compound; symmetry; theory; energy of formation [eV per atom]
Ba3Fe2SnO9; P-3m1; DFT-PBEsol; -2.1